## TiTa4Nb4 (I4/mmm)
r²SCAN results
volume: 18 Å³/atom

## Th (Fm-3m), (111) surface
r²SCAN+rVV10 results
work function: 3.6 eV
measured: Th (Fm-3m): work function = 3.36 eV

## Sr2Ca2Bi2S (I4/mmm)
HSE06 results
computed least direct gap: 1.26 eV
computed band gap with spin-orbit coupling: 0.76 eV

## Ti6Si2B (P-62m), (20-21) surface
GGA-PBEsol results
surface energy: 2.5 J/m2

## NaV4O9 (#7)
r²SCAN+U results
remark: the magnetic order is undecided
largest atomic moment: 0.68 μB
magnetisation: 0.07 T
lead of parallel spins over the best other order: -7 meV per magnetic atom

## Fe2P-type Pt2Ge (P-62m), (11-21) surface
r²SCAN results
remark: on the first side of (11−21), next to Pt
energy of CH4's fragments side by side in r2SCAN: -0.07 eV

## perovskite SrBiO3
r²SCAN results
electronic permittivity by r2SCAN: 6.97

## ScTiN2 (#166), (10-14) surface plane
r²SCAN+rVV10 results
surface energy: 1.7 J/m2

## CaLaAl (#194)
r²SCAN, from the Fermi surface results
mean plasma frequency: 0.93 eV

## Au4BiP10 (#160)
r²SCAN results
density: 7.07 g/cm³
energy above competing phases: 24 meV/atom
cohesive energy: 3.41 eV/atom
states at Fermi level: 0.21 per eV per atom

## Ta8W (I4/mmm)
GGA-PBEsol results
net moment: 0.0 μB/atom

## CrVO4-type aluminum orthophosphate, (112) surface plane
r²SCAN+rVV10 results
semilocal electron affinity: 1.94 eV
semilocal ionisation energy: 8.08 eV

## CuIn2AsTe2 (#119), (001) surface plane
RPBE results
remark: relaxed again to a volume 9% larger than its try's
adsorption energy of H by RPBE: 1.33 eV

## Pd3Au13 (#12)
r²SCAN results
computed band gap: 0.0 eV

## Zr2Ta3Ge4 (#62), (101) surface plane
r²SCAN results
surface energy: 1.8 J/m2

## PbTi2O6 (#60), (310) surface plane
r²SCAN+rVV10 results
surface energy: 1.3 J/m2